Simulation summary

Task: estimate the r2SCAN result for K4P4O8N4H4·4H2O [P21/c].
Answer: E_f -1.48 eV per atom

Task: estimate the r2SCAN result for orthorhombic Mn3W3B4 [Amm2].
Answer: E_f -0.40 eV per atom

Q: What does r²SCAN+U give for Cs2CrF6 [Fm-3m]?
A: The E_f is -2.99 eV per atom.

Q: What does r²SCAN+rVV10 give for rhombohedral ZrPa3K4Te8 [R-3m]?
A: The E_f is -1.16 eV per atom.

Task: estimate the r2SCAN result for monoclinic ordered Hf0.5Ti1.5Bi [C2/m].
Answer: E_f -0.14 eV per atom

Q: What does r²SCAN+U give for orthorhombic GaFeCsF6 [Imma]?
A: The E_f is -2.90 eV per atom.

Task: estimate the r2SCAN result for tetragonal AlPd3Sc4 [P4/mmm].
Answer: E_f -0.80 eV per atom

Q: What does r²SCAN+rVV10 give for C12H26S2 [P-1]?
A: The E_f is -0.17 eV per atom.

Q: What does r²SCAN+rVV10 give for CsCuIn2Br8 [R-3]?
A: The E_f is -1.05 eV per atom.

Q: What does r2SCAN give for Mg4Pt15Al [P4/mmm]?
A: The E_f is -0.64 eV per atom.

Task: estimate the r2SCAN result for orthorhombic AlBa2Ge2 [Ibam].
Answer: E_f -0.59 eV per atom

Task: estimate the r2SCAN result for monoclinic TaGaBaO5 [C2/c].
Answer: E_f -2.91 eV per atom

Q: What does r2SCAN give for hexagonal CuPtLa2Ge2 [P-6m2]?
A: The E_f is -0.96 eV per atom.

Task: estimate the r2SCAN result for monoclinic TaNaSiO5 [C2/c].
Answer: E_f -2.96 eV per atom

Task: estimate the r²SCAN+rVV10 result for Ca6PtAs2 [P-62m].
Answer: E_f -1.00 eV per atom

Q: What does r2SCAN give for monoclinic InMg5Y4 [C2/m]?
A: The E_f is -0.21 eV per atom.

Q: What does r²SCAN+rVV10 give for monoclinic BiBaBr [P2_1/m]?
A: The E_f is -1.71 eV per atom.

Q: What does r2SCAN give for tetragonal TiZrHf2N [P4/mmm]?
A: The E_f is -0.78 eV per atom.

Task: estimate the r2SCAN result for tetragonal Al2RhCo [P4/mmm].
Answer: E_f -0.83 eV per atom

Q: What does r²SCAN+U give for Ca2BiNiO6 [P21/m]?
A: The E_f is -1.93 eV per atom.

Task: estimate the r2SCAN result for orthorhombic Al10Fe2Ce [Cmcm].
Answer: E_f -0.30 eV per atom

Q: What does r2SCAN give for tetragonal AuMoTi2 [P4/mmm]?
A: The E_f is -0.37 eV per atom.

Task: estimate the r2SCAN result for monoclinic BiSc6Sb2Se3 [C2/m].
Answer: E_f -1.40 eV per atom

Q: What does r2SCAN give for orthorhombic Y2CaGe4O12 [Cmme]?
A: The E_f is -2.60 eV per atom.